Q: What does a mean-field microkinetic model on r²SCAN+rVV10//rev-vdW-DF2 (worse than guessing on published processes) give for thermal ALD of iridium on Ir(111) with IrH(PF3)4 as the precursor, followed by HI and then H2 (doses: 10 Pa for 2 s then 100 Pa for 10 s then 100 Pa for 10 s, with 5 s purges) (remark: this model missed its lab check; unlimited, CVD-like growth from an endless supply of gas; not yet steady)?
A: The net Ir loading per cycle at T = 200 °C is 0.37 atoms/nm² and the net Ir loading per cycle at T = 300 °C is 0.40 atoms/nm².

Q: What does a mean-field microkinetic model on r²SCAN+rVV10//rev-vdW-DF2 (worse than guessing on published processes) give for thermal ALD of IrSi on Si-terminated IrSi(011) (axes b < a < c) from Ir(EtCp)(cod), then SiHCl3, then H2 (doses: 10 Pa for 2 s then 100 Pa for 10 s then 100 Pa for 10 s, with 5 s purges, cod: 1,5-cyclooctadiene) (remark: this model missed its lab check; growth from the precursor alone may be false; the model has no sink for the precursor's carbon, so any that stays limits growth; some by-products' volatility is assumed; no growth of IrSi, with solid SiC favoured; that may be false, as this functional puts deposition too far uphill; not yet steady)?
A: The net Ir loading per cycle at T = 300 °C is 0.00 atoms/nm², the net Si loading per cycle at T = 300 °C is 0.0053 atoms/nm², the net Ir loading per cycle at T = 400 °C is 0.00 atoms/nm² and the net Si loading per cycle at T = 400 °C is 0.00 atoms/nm².